First-principles data

With CCSD(T)//ωB97X-D3(BJ), we obtain for the reaction Os(OH)2(g) + e⁻ → Os(OH)⁺(g) + OH(g) + 2e⁻ (remark: not checked against measurements; a ground state's spin is unsure) a thermochemical threshold energy at 0 K of 12.70 eV.
Calculations on the gas-phase DEA reaction CFClBrI + e⁻ → CFBrI + Cl⁻ with B2GP-PLYP-D3(BJ)//ωB97X-D3(BJ) (remark: not checked against measurements) yield a thermochemical threshold energy at 0 K of -0.44 eV.
Calculations on the gas-phase ion-pair formation e⁻ + Hdmamp → dmamp⁺ (rearranged) + H⁻ + e⁻ (parent molecule: 1-dimethylamino-2-methyl-2-propanol, dmamp: 1-dimethylamino-2-methyl-2-propoxyl radical) with PBE0-D3(BJ)//ωB97X-D3(BJ) (remark: not checked against measurements) yield a thermochemical threshold energy at 0 K of 8.48 eV.
With PBE0-D3(BJ)//ωB97X-D3(BJ), we obtain for the gas-phase dissociative ionization e⁻ + BBr3(OMe2) → BBr2(OMe2) + Br⁺ + 2 e⁻ (remark: not checked against measurements) a thermochemical threshold energy at 0 K of 15.74 eV.
Calculations on the gas-phase dissociative electron attachment e⁻ + SiFBr → SiF⁻ + Br with PBE0-D3(BJ)//ωB97X-D3(BJ) (remark: not checked against measurements) yield a thermochemical threshold energy at 0 K of 2.96 eV.
With ωB97M-V//ωB97X-D3(BJ), we obtain for the gas-phase ion-pair formation e⁻ + GeMe3(iPr) → GeMe2(iPr)⁺ + CH3⁻ + e⁻ (remark: not checked against measurements) a thermochemical threshold energy at 0 K of 9.52 eV.
With PBE0-D3(BJ)//ωB97X-D3(BJ), we obtain for the gas-phase reaction e + BCl(OH2) → B(OH2) + Cl⁺ + 2e (remark: not checked against measurements) a thermochemical threshold energy at 0 K of 18.00 eV.
With PBE0-D3(BJ)//ωB97X-D3(BJ), we obtain for the ZnCl2⁺ + ZnCl2 + 2e⁻ product channel of electron collisions with (ZnCl2)2 in the gas phase (remark: not checked against measurements) a thermochemical threshold energy at 0 K of 12.36 eV.
Calculations on the gas-phase dissociative electron attachment e⁻ + acnac → CH3C(O)CHC(CH3)N + CH3⁻ (parent molecule: the neutral radical of the 4-methylamino-3-penten-2-onato ligand) with r²SCAN-D4//ωB97X-D3(BJ) (remark: not checked against measurements) yield a thermochemical threshold energy at 0 K of 2.91 eV.
With CCSD(T)//ωB97X-D3(BJ), we obtain for the gas-phase dissociative electron attachment e⁻ + Cu(OMe) → Cu + OCH3⁻ (remark: not checked against measurements) a thermochemical threshold energy at 0 K of 1.12 eV.
With CCSD(T)//ωB97X-D3(BJ), we obtain for the gas-phase ion-pair formation e⁻ + Si(nPr)Cl3 → Si(nPr)Cl2⁺ + Cl⁻ + e⁻ (remark: not checked against measurements) a thermochemical threshold energy at 0 K of 8.31 eV.
Calculations on the gas-phase reaction e + MoO2Br2 → MoO2Br + Br⁺ + 2e with ωB97M-V//ωB97X-D3(BJ) (remark: not checked against measurements) yield a thermochemical threshold energy at 0 K of 15.10 eV.
Calculations on the gas-phase dissociative ionization e⁻ + Mg(NH2)(NEtMe) → Mg(NH2)⁺ + NEtMe + 2 e⁻ with ωB97M-V//ωB97X-D3(BJ) (remark: not checked against measurements) yield a thermochemical threshold energy at 0 K of 10.00 eV.
Calculations on the gas-phase dissociative electron attachment e⁻ + StBu → (CH3)2CS⁻ + CH3 (parent molecule: tert-butanethiyl radical) with PBE0-D3(BJ)//ωB97X-D3(BJ) (remark: not checked against measurements) yield a thermochemical threshold energy at 0 K of 1.04 eV.
With r²SCAN-D4//ωB97X-D3(BJ), we obtain for the gas-phase dissociative ionization e⁻ + RuH(CO) → RuH⁺ + CO + 2 e⁻ (remark: not checked against measurements; a ground state's spin is unsure) a thermochemical threshold energy at 0 K of 10.88 eV.
Calculations on the gas-phase electron-impact dissociative ionization CH2FCHF2 + e⁻ → CHF2CH2⁺ (rearranged) + F + 2e⁻ (parent molecule: 1,1,2-trifluoroethane) with B2GP-PLYP-D3(BJ)//ωB97X-D3(BJ) (remark: this method's mean absolute error is over its lab check's limit) yield a thermochemical threshold energy at 0 K of 12.23 eV.
Calculations on the gas-phase ion-pair formation e⁻ + Ru(allyl)Br(CO) → Ru(allyl)(CO)⁺ + Br⁻ + e⁻ with B2GP-PLYP-D3(BJ)//ωB97X-D3(BJ) (remark: not checked against measurements) yield a thermochemical threshold energy at 0 K of 7.37 eV.
Calculations on the gas-phase dissociative ionization e⁻ + c-Si6H12 → H11Si6⁺ (SMILES [SiH]1[SiH2][SiH2][SiH2][SiH2][SiH2]1) + H + 2 e⁻ (parent molecule: cyclohexasilane) with B2GP-PLYP-D3(BJ)//ωB97X-D3(BJ) (remark: not checked against measurements) yield a thermochemical threshold energy at 0 K of 10.00 eV.
With r²SCAN-D4//ωB97X-D3(BJ), we obtain for the gas-phase dissociative ionization e⁻ + SiMe(OEt) → SiMe⁺ + OEt + 2 e⁻ (remark: not checked against measurements; a structure keeps a stray imaginary mode) a thermochemical threshold energy at 0 K of 11.61 eV.
Calculations on the gas-phase dissociative ionization e⁻ + BCl3(SMe2) → BCl2(SMe2) + Cl⁺ + 2 e⁻ with ωB97M-V//ωB97X-D3(BJ) (remark: not checked against measurements) yield a thermochemical threshold energy at 0 K of 17.81 eV.
Calculations on dissociative electron capture by gaseous BH2(CF3) to give BH(CF3)⁻ and atomic hydrogen with CCSD(T)//ωB97X-D3(BJ) (remark: not checked against measurements; a ground state's spin is unsure) yield a thermochemical threshold energy at 0 K of 3.36 eV.
With r²SCAN-D4//ωB97X-D3(BJ), we obtain for the gas-phase dissociative ionization e⁻ + Si(tBu)F2 → Si(tBu)F + F⁺ + 2 e⁻ (remark: not checked against measurements) a thermochemical threshold energy at 0 K of 23.04 eV.
Calculations on the gas-phase dissociative ionization e⁻ + InEt2(hmds) → InEt(hmds) + C2H5⁺ + 2 e⁻ (hmds: bis(trimethylsilyl)amido) with r²SCAN-D4//ωB97X-D3(BJ) (remark: not checked against measurements) yield a thermochemical threshold energy at 0 K of 10.42 eV.
Calculations on the gas-phase dissociative ionization e⁻ + CH2=CMeCOOMe → CH3C(CH2)C(O)OCH2⁺ + H + 2 e⁻ (parent molecule: methyl methacrylate) with ωB97M-V//ωB97X-D3(BJ) yield a thermochemical threshold energy at 0 K of 11.20 eV.
Calculations on dissociative ionization of gaseous Ta(CF3)F4 by electron impact to give TaF4 + CF3⁺ + 2 e⁻ with PBE0-D3(BJ)//ωB97X-D3(BJ) (remark: not checked against measurements) yield a thermochemical threshold energy at 0 K of 11.63 eV.
Calculations on the gas-phase electron-impact dissociative ionization e + SnFBr2 → SnFBr⁺ + Br + 2e with r²SCAN-D4//ωB97X-D3(BJ) (remark: not checked against measurements) yield a thermochemical threshold energy at 0 K of 11.49 eV.
With CCSD(T)//ωB97X-D3(BJ), we obtain for dissociative ionization of gaseous SnH3(NCO) by electron impact to give SnH3 + NCO⁺ + 2 e⁻ (remark: not checked against measurements) a thermochemical threshold energy at 0 K of 15.62 eV.
With ωB97M-V//ωB97X-D3(BJ), we obtain for the gas-phase DEA reaction MgCl(NH2) + e⁻ → Mg(NH2) + Cl⁻ (remark: not checked against measurements) a thermochemical threshold energy at 0 K of 1.35 eV.
With ωB97M-V//ωB97X-D3(BJ), we obtain for the gas-phase ion-pair formation e⁻ + Ti(OMe)3(SMe) → Ti(OMe)3⁺ + SMe⁻ + e⁻ (remark: not checked against measurements) a thermochemical threshold energy at 0 K of 7.68 eV.
Calculations on the gas-phase ion-pair formation e⁻ + Cu(OAc)2 → Cu(OAc)⁺ + OAc⁻ + e⁻ with ωB97M-V//ωB97X-D3(BJ) (remark: not checked against measurements) yield a thermochemical threshold energy at 0 K of 8.89 eV.
Calculations on the F⁻ + BiF4⁺ ion-pair channel of gas-phase BiF5 under electron impact with ωB97M-V//ωB97X-D3(BJ) (remark: not checked against measurements) yield a thermochemical threshold energy at 0 K of 10.50 eV.
With PBE0-D3(BJ)//ωB97X-D3(BJ), we obtain for the gas-phase reaction e + CrOBr → CrBr + O⁺ + 2e (remark: not checked against measurements) a thermochemical threshold energy at 0 K of 18.39 eV.